Formula & Space group & Case & Functional & Remark & Result \\
\hline
α-quartz SiO$_2$(10-10) carrying 7.6 nm⁻² of vicinal silanols & - & Si atom (in C5H16NSi, which has no bond to the surface; bonded to N and 3 C) of reacted SiMe3(NMe2) (turned into C5H16NSi (with H from the slab, with no bond to the surface)), surface coverage 0.76 nm⁻² & HSE06 ΔSCF on r2SCAN+rVV10 geometries & not checked against measurements; other products may be lower & Si 2p3/2 core-level shift (CLS) referenced to Si with one N and 3 C neighbors in the free SiMe3(NMe2) molecule 1.46 eV \\
amorphous ternary oxide containing indium and gallium in a mole ratio of 1 to 2 & - & O atom (bonded to 3 In; 3.44 Å from the defect) at an O vacancy holding one H (charge -1; as H on metal; the missing O was bonded to 1 In and 2 Ga; nearest metals Ga at 1.5 Å, In at 1.6 Å, Ga at 2.3 Å, Ga at 3.3 Å and In at 3.4 Å) & DFT-r2SCAN & such values missed their lab check; a learned potential made the glass; metals trap two of the electrons, and in HSE06 such forms are almost never as stable as charge +1 & nuclear quadrupole coupling constant C_Q of ¹⁷O 4.78 MHz; asymmetry η$_Q$ of the quadrupole coupling tensor 0.59 \\
6-atom Sn cluster on β-Si$_3$N$_4$(10-10) with 4.5 NH$_2$ and 4.5 NH per nm² & - & unreacted on the surface & HSE06+D3(BJ)//r2SCAN+rVV10 & the same calculation in r2SCAN+rVV10 missed its lab check; the flat form isn't level & relative energy of the upright or heaped isomer with respect to the flat-lying isomer -1.31 eV \\
wurtzite AlN & P63mc & C on N's site next to Li on Al's site, charge -2, C3v symmetry, atom: the defect's Li, with 3 N and 1 C as neighbours & DFT-r2SCAN & - & highest single-atom vibrational wavenumber with all other atoms frozen 493 cm⁻¹; single-atom vibrational frequency along the axis of intermediate stiffness with all other atoms frozen 486 cm⁻¹; ν̃_E (softest axis, all other atoms fixed) 404 cm⁻¹ \\